With transition-state theory on rev-vdW-DF2//r2SCAN+rVV10, we obtain for the reaction SiH4(g) → SiH3* + H* (dissociative adsorption) at the two atoms of one dimer (bare Si and bare Si) on otherwise bromine-terminated Si(001) 2x1 surface (surface cell area 2.36 nm²) (remark: r2SCAN+rVV10 missed its lab check on barriers) a common logarithm of the rate constant in s⁻¹ for the adsorbed reactant to cross the barrier at 800 °C of 11.1 and a common logarithm of the rate constant in s⁻¹ for the adsorbed reactant to cross the barrier at 1000 °C of 11.3.